First-principles data

Calculations on the reaction [C4H7O]* + Hf(MeCp)2Me(OMe) → Me* + [C4H7O]Hf(MeCp)2(OMe)* (Hf(MeCp)2Me(OMe) = methoxo(methyl)bis(methylcyclopentadienyl)hafnium) at a full inhibitor layer of butanal (bound by butanal → C4H7O* + ½ H2; 3.8 per nm²), less one molecule per cell, on bare Ru(0001) (1.57 nm² cell) with optB88-vdW//r²SCAN+rVV10 (remark: not checked against measurements) yield an energy of the adsorbed products relative to the separated reactants of -1.68 eV. Calculations on the reaction Mo(Cp)* + O* → Mo(cyclo[CCHCHCHCH])* + OH* on Mo(321) with optB88-vdW//rev-vdW-DF2 (remark: this method puts whole depositions too far uphill) yield a reaction energy with each species adsorbed separately of 0.23 eV. Calculations on the reaction CH* → C* + H* on Si-terminated TiSi(210) (axes b < c < a) with RPBE//rev-vdW-DF2 (remark: not checked against measurements; the surface itself rearranges) yield a reaction energy with each species adsorbed separately of 0.94 eV. Calculations on CHCCHC* → 2 CHC* on Ir(211) with rev-vdW-DF2 (remark: not checked against measurements) yield a reaction energy with each species adsorbed separately of -0.98 eV. Calculations on the reaction AlCpI2* → AlCpI* + I* on Al-terminated γ-TiAl(110) with optB88-vdW//rev-vdW-DF2 (remark: this method puts whole depositions too far uphill) yield a reaction energy with each species adsorbed separately of -0.28 eV. With RPBE//rev-vdW-DF2, we obtain for the bond-breaking step that turns adsorbed AlClI into adsorbed AlCl plus iodine adatom on Al/Ir-terminated IrAl(110) (remark: this method puts whole depositions too far uphill) a reaction energy with each species adsorbed separately of -0.47 eV. With RPBE//rev-vdW-DF2, we obtain for the reaction HCOOH* → COOH* + H* on Rh(111) precovered with 6.0 CO per nm² (1.01 nm² cell) (remark: not checked against measurements) a reaction energy with each species adsorbed separately of -0.16 eV. With optB88-vdW//rev-vdW-DF2, we obtain for W–O bond scission in WO(N(CH3)2)* to form W(N(CH3)2)* and O* on W(110) (remark: this method puts whole depositions too far uphill) a reaction energy with each species adsorbed separately of 0.43 eV. Calculations on the reaction Mo(CO)6 → Mo(CO)5* + CO at a full inhibitor layer of HCOOH (bound by HCOOH + OH* → CHO2* + H2O; 4.5 per nm²) on amorphous Al2O3 film surface with an areal OH density of 7.2/nm² (simulation cell cross-section 1.11 nm²) with ωB97M-V//r²SCAN+rVV10 (remark: not checked against measurements; one patch of a glass that a learned potential made; the slab has a lower form) yield an energy of the adsorbed products relative to the separated reactants of 1.09 eV and a reaction energy between isolated reactants and isolated products of 1.27 eV. Calculations on CF* → C* + F* on Cu(111) with rev-vdW-DF2 (remark: not checked against measurements) yield a reaction energy with each species adsorbed separately of 0.65 eV. Calculations on the surface reaction C2H5(a) → CH3CH(a) + H(a) on the Si termination of hexagonal MoSi2(10-11) with rev-vdW-DF2 (remark: not checked against measurements) yield a reaction energy with each species adsorbed separately of -0.07 eV. Calculations on cleavage of hydrogen from surface-bound CH3CHCHC, with CH2CHCHC and H both staying adsorbed, on RuAl(100) terminated by aluminum with optB88-vdW//rev-vdW-DF2 (remark: not checked against measurements) yield a reaction energy with each species adsorbed separately of 0.24 eV. Calculations on the etch step (*O)2SiF2 + ClF3(g) → (*O)SiF3 + *OClF2 (ClF3 breaking the Si-O back bond; once the site has reacted with 1 HF) on α-cristobalite SiO2(101) with 4.9 F per nm² (1.63 nm² cell) with HSE06-D3(BJ)//r²SCAN+rVV10 with a ωB97M-V cluster correction (remark: not checked against measurements; other bonds change too) yield a reaction energy ΔEr (product relative to isolated reactants) of -0.13 eV. With rev-vdW-DF2, we obtain for the bond-breaking step that turns adsorbed AlHI2 into adsorbed AlHI plus iodine adatom on Al/Rh-terminated RhAl(110) (remark: this method puts whole depositions too far uphill; a bond is so stretched that an adsorbate may be little more than its pieces) a reaction energy with each species adsorbed separately of -0.43 eV. With RPBE//rev-vdW-DF2, we obtain for the surface reaction TiBr4(ads) + AlI2(ads) → AlBrI2(ads) + TiBr3(ads) on Al-terminated Al3Ti(110) (remark: this method puts whole depositions too far uphill; the program warned about an electronic state) a reaction energy with each species adsorbed separately of 0.07 eV. With r²SCAN+rVV10, we obtain for the reaction [C4H9O3P]H* + MoO2Cl2 → [C4H9O3P]MoO2Cl* + HCl at a full inhibitor layer of butylphosphonic acid (bound by BuPO3H2 + H* → PC4H10O3* + H2; 5.1 per nm²) on Si(100)-(2×1) with H-Si-Si-H surface dimers (one H per dimer atom) (simulation cell cross-section 1.18 nm²) (remark: not checked against measurements; a chelated product may be lower) a reaction energy between isolated reactants and isolated products of 1.63 eV.